First-principles data

With r2SCAN, we obtain for tetragonal Au4 Ca2 In1 Zn3 (P-4m2, no. 115) a width of the energy range where the principal components of Re ε differ in sign of 0.00 eV and an average interband dielectric loss factor ε″ over the 800–2500 nm band of 50. Calculations on tetragonal Ni1 Pd1 Sc1 Si3 (I4/mmm, no. 139) with r2SCAN yield a reflectivity for light of wavelength 450 nm of 45 %, a reflectivity for light of wavelength 550 nm of 50 %, a reflectivity for light of wavelength 633 nm of 51 % and a reflectivity for light of wavelength 650 nm of 50 %. With r2SCAN, we obtain for monoclinic UO2(SeO4) (uranyl selenate) (P2_1/c, no. 14) a shear modulus G of 20.9 GPa, an elastic modulus (E) of 47.0 GPa, a negative ratio of transverse to axial strain of 0.12, a density of 5.45 g cm⁻³, an incompressibility K of 17.5 GPa and a universal anisotropy of 2.5. Calculations on triclinic Ag1 Cu1 F8 Pd2 (P-1, no. 2) with r2SCAN yield a shear modulus G of 15.2 GPa, an elastic modulus (E) of 41.8 GPa, a negative ratio of transverse to axial strain of 0.37, a density of 5.59 g cm⁻³, an incompressibility K of 47.6 GPa and a universal anisotropy of 3.4. With r2SCAN, we obtain for hexagonal C1 Ge3 V5 (P6_3/mcm, no. 193) an average QTAIM atomic volume of V of 10.0 Å³, an average QTAIM atomic volume of Ge of 18.1 Å³ and an average QTAIM atomic volume of C of 10.2 Å³. Calculations on tetragonal Ag4 Y1 Zn2 (I4/mmm, no. 139) with r2SCAN yield a V/N of 18.1 Å3/atom. With HSE06, we obtain for orthorhombic Ba1 Ni1 Pa1 S3 (Cmcm, no. 63) a calculated bandgap of 0.59 eV. Calculations on Ce3CmV4O16 (C222) with HSE06 yield a calculated bandgap of 1.95 eV. With r²SCAN+U, we obtain for tetragonal Ba3 Mn2 O6 (I4/mmm, no. 139) a plasma energy of 1.22 eV, a Fermi velocity vF (rms) of 2.32 ×10⁵ m/s, a ρ0 × λ of 94.0 ×10⁻¹⁶ Ω m², a minimum unscreened plasma frequency of 0.01 eV, an ωp,max of 1.50 eV and a figure of merit ρλ along the optimal transport axis of 62.7 ×10⁻¹⁶ Ω m². Calculations on tetragonal Rh1 Sr1 Zn1 (P4/nmm, no. 129) with r2SCAN yield a Fermi-level density of states of 0.37 per eV per atom. Calculations on cubic Ba1 Cu3 Se3 (Pm-3n, no. 223) with r2SCAN yield an absorption cross section per unit volume of a small sphere in water from 400 to 700 nm of 3.7 μm²/μm³ and an absorption cross section per unit volume of a small sphere in water from 700 to 1350 nm of 17 μm²/μm³. Calculations on trigonal Mo1 Ta3 V8 (P3m1, no. 156) with r2SCAN yield an imaginary part of the interband dielectric function at 0.5 eV of 60, an imaginary part of the interband dielectric function at 0.75 eV of 50, an imaginary part of the interband dielectric function at 1 eV of 49, an imaginary part of the interband dielectric function at 1.25 eV of 45, an imaginary part of the interband dielectric function at 1.5 eV of 43 and an imaginary part of the interband dielectric function at 2 eV of 38.